Calculated properties

At the r²SCAN+rVV10 level, a film of fcc Al(111) on rhombohedral RbLuS₂(10-14) shows a shortest distance across of 2.37 Å and an interface dipole of 1.30 eV.